Computed values

Calculations on a Zn atom (neighbours O at 1.96, 2.05, 2.06 and 2.07 Å; nearest metal In at 3.10 Å; 2.22 Å from the defect) at an O vacancy with one H 2.5 Å away (charge 0; as H on metal; the missing O was bonded to 1 In, 1 Ga and 1 Zn; the metals nearest to the vacant site are In at 2.0 Å, Zn at 2.2 Å, In at 2.6 Å, Ga at 3.1 Å and Zn at 3.1 Å) in InGaZnO4 in a low-density amorphous state at 5.24 g/cm³ with r2SCAN meta-GGA (remark: a learned potential made the glass; this form is never the stable one in HSE06) yield a spin-up minus spin-down s-electron count in the atomic PAW sphere of 0.006 electrons, a spin-up minus spin-down p occupancy of the atom's PAW sphere of 0.015 electrons and a net spin of d character in the atom's projector augmented-wave sphere of 0.015 electrons.
With LAK on r2SCAN geometries, we obtain for an In atom (neighbours O at 2.05, 2.13 and 2.21 Å; nearest metal Zn at 2.95 Å; 2.86 Å from the defect) with the most spin in its sphere at an O vacancy holding one H (charge 0; as H on metal; the missing O was bonded to 2 In and 1 Zn; nearest metals Zn at 1.9 Å, In at 2.1 Å, In at 2.9 Å, In at 3.2 Å and In at 3.4 Å) in amorphous In-Zn oxide (In:Zn = 1:1) (remark: a learned potential made the glass; it may ionize in a larger cell; this form is never the stable one in HSE06) a spin-up minus spin-down s-electron count in the atomic PAW sphere of 0.241 electrons, a spin-up minus spin-down p occupancy of the atom's PAW sphere of 0.106 electrons and a net spin of d character in the atom's projector augmented-wave sphere of -0.014 electrons.
With r2SCAN meta-GGA, we obtain for a Ga atom (neighbours O at 1.83, 1.83, 1.89 and 1.90 Å; nearest metal Ga at 3.15 Å; 4.43 Å from the defect) at an O vacancy holding one H (charge 0; as H on metal; the missing O was bonded to 2 Ga and 1 Zn; nearest metals Ga at 1.8 Å, Ga at 1.8 Å, Zn at 1.9 Å, Zn at 3.3 Å and Zn at 3.4 Å) in amorphous gallium zinc oxide with an atomic Ga:Zn ratio of 1:5 (remark: a learned potential made the glass; it may ionize in a larger cell; this form is never the stable one in HSE06) a spin-up minus spin-down s-electron count in the atomic PAW sphere of 0.003 electrons, a spin-up minus spin-down p occupancy of the atom's PAW sphere of 0.001 electrons and a net spin of d character in the atom's projector augmented-wave sphere of 0.000 electrons.
With LAK on r2SCAN geometries, we obtain for an In atom (neighbours O at 2.09, 2.12 and 2.17 Å; H at 1.91 Å; nearest metal Ga at 3.17 Å; 1.71 Å from the defect) with the most spin in its sphere at an O vacancy holding one H (charge 0; as H on metal; the missing O was bonded to 2 In and 1 Ga; nearest metals In at 1.7 Å, Ga at 2.0 Å, In at 2.2 Å, Zn at 3.8 Å and In at 3.9 Å) in amorphous multicomponent oxide with In, Ga and Zn cations in a mole ratio of 2:1:1 (remark: a learned potential made the glass; it may ionize in a larger cell; this form is never the stable one in HSE06) a spin-up minus spin-down s-electron count in the atomic PAW sphere of 0.075 electrons, a spin-up minus spin-down p occupancy of the atom's PAW sphere of 0.054 electrons and a net spin of d character in the atom's projector augmented-wave sphere of 0.009 electrons.
Calculations on an O atom (neighbours Ga at 2.07 Å (which has 5 O), In at 2.17 Å (6 O), In at 2.20 Å (6 O), In at 2.34 Å (4 O); 4.18 Å from the defect) at an O vacancy holding one H (charge 0; as H on metal; the missing O was bonded to 1 In and 2 Ga; nearest metals In at 2.1 Å, Ga at 2.1 Å, Ga at 2.2 Å, Ga at 3.1 Å and In at 3.4 Å) in amorphous indium gallium oxide with an atomic In:Ga ratio of 1:1 with LAK on r2SCAN geometries (remark: a learned potential made the glass; this form is never the stable one in HSE06) yield a spin-up minus spin-down s-electron count in the atomic PAW sphere of 0.009 electrons and a spin-up minus spin-down p occupancy of the atom's PAW sphere of 0.060 electrons.
With r2SCAN meta-GGA, we obtain for an O atom (neighbours In at 2.12 Å (which has 5 O), In at 2.13 Å (3 O), Zn at 2.19 Å (5 O), In at 2.23 Å (6 O); 2.92 Å from the defect) at an O vacancy with one H 2.7 Å away (charge 0; as H on metal; the missing O was bonded to 3 In; the metals nearest to the vacant site are In at 1.7 Å, Zn at 2.4 Å, In at 2.5 Å, Zn at 2.5 Å and Zn at 3.2 Å) in amorphous indium zinc oxide with an atomic In:Zn ratio of 2:1 (remark: a learned potential made the glass; the structure isn't a minimum in HSE06; it may ionize in a larger cell; this form is never the stable one in HSE06) a spin-up minus spin-down s-electron count in the atomic PAW sphere of 0.003 electrons and a spin-up minus spin-down p occupancy of the atom's PAW sphere of 0.036 electrons.
With HSE06 on r2SCAN geometries, we obtain for a Zn atom (neighbours O at 1.87, 1.95, 1.98 and 1.99 Å; nearest metal Zn at 2.59 Å; 2.16 Å from the defect) at an O vacancy with one H 3.8 Å away (charge 0; as H on metal; the missing O was bonded to 2 In and 1 Zn; the metals nearest to the vacant site are Zn at 1.6 Å, Ga at 1.8 Å, Zn at 2.2 Å, Zn at 3.1 Å and In at 3.1 Å) in amorphous In-Ga-Zn oxide (In:Ga:Zn = 2:1:2) (remark: a learned potential made the glass; this form is never the stable one in HSE06) a spin-up minus spin-down s-electron count in the atomic PAW sphere of -0.002 electrons, a spin-up minus spin-down p occupancy of the atom's PAW sphere of -0.003 electrons and a net spin of d character in the atom's projector augmented-wave sphere of 0.003 electrons.
With LAK on r2SCAN geometries, we obtain for an H atom (neighbours Ga at 1.63 Å (which has 4 O), In at 2.03 Å (4 O); nearest O at 2.55 and 2.55 Å) at an O vacancy holding one H (charge 0; as H on metal; the missing O was bonded to 1 In and 2 Ga; nearest metals Ga at 1.8 Å, In at 2.2 Å, Ga at 2.3 Å, Ga at 3.3 Å and Ga at 3.7 Å) in amorphous indium gallium oxide with an atomic In:Ga ratio of 1:2 (remark: a learned potential made the glass; this form is never the stable one in HSE06) a spin-up minus spin-down s-electron count in the atomic PAW sphere of 0.005 electrons.
With HSE06 on r2SCAN geometries, we obtain for an H atom (neighbours Ga at 1.59 Å (which has 3 O); nearest O at 2.50 and 2.60 Å) at an O vacancy with one H 3.5 Å away (charge 0; as H on metal; the missing O was bonded to 1 In, 1 Ga and 2 Zn; the metals nearest to the vacant site are In at 1.7 Å, In at 2.2 Å, In at 2.3 Å, Zn at 2.9 Å and Ga at 3.4 Å) in amorphous multicomponent oxide with In, Ga and Zn cations in a mole ratio of 4:2:3 (remark: a learned potential made the glass; this form is never the stable one in HSE06) a spin-up minus spin-down s-electron count in the atomic PAW sphere of 0.002 electrons.
With r2SCAN meta-GGA, we obtain for an In atom (neighbours O at 2.05, 2.07, 2.25, 2.33, 2.42 and 2.45 Å; nearest metal Ga at 3.09 Å; 3.94 Å from the defect) at an O vacancy (charge +1; the missing O was bonded to 2 In and 1 Ga; nearest metals Ga at 1.8 Å, In at 2.1 Å, In at 2.3 Å, In at 3.2 Å and Ga at 3.3 Å) in amorphous indium gallium oxide with an atomic In:Ga ratio of 2:1 (remark: a learned potential made the glass; the structure isn't a minimum in HSE06; it may ionize in a larger cell; this form is never the stable one in HSE06) a spin-up minus spin-down s-electron count in the atomic PAW sphere of 0.005 electrons, a spin-up minus spin-down p occupancy of the atom's PAW sphere of 0.000 electrons and a net spin of d character in the atom's projector augmented-wave sphere of 0.001 electrons.
With LAK on r2SCAN geometries, we obtain for an H atom (neighbours Ga at 1.67 Å (which has 4 O), In at 2.12 Å (4 O); nearest O at 2.55 and 2.66 Å) at an O vacancy holding one H (charge 0; as H on metal; the missing O was bonded to 1 In and 2 Ga; nearest metals Ga at 1.7 Å, In at 2.2 Å, Ga at 2.8 Å, Ga at 2.8 Å and Ga at 3.3 Å) in amorphous multicomponent oxide with In, Ga and Zn cations in a mole ratio of 1:3:2 (remark: a learned potential made the glass; this form is never the stable one in HSE06) a spin-up minus spin-down s-electron count in the atomic PAW sphere of 0.002 electrons.
Calculations on a Ga atom (neighbours O at 1.84, 1.89, 1.92, 2.06 and 2.09 Å; nearest metal Ga at 2.88 Å; 2.98 Å from the defect) at an O vacancy (charge +1; the missing O was bonded to 4 Ga; nearest metals Ga at 1.8 Å, Ga at 2.0 Å, Ga at 2.2 Å, Ga at 2.4 Å and Ga at 3.0 Å) in amorphous gallium zinc oxide with an atomic Ga:Zn ratio of 5:1 with HSE06 on r2SCAN geometries (remark: a learned potential made the glass; this form is never the stable one in HSE06) yield a spin-up minus spin-down s-electron count in the atomic PAW sphere of 0.006 electrons, a spin-up minus spin-down p occupancy of the atom's PAW sphere of 0.005 electrons and a net spin of d character in the atom's projector augmented-wave sphere of 0.001 electrons.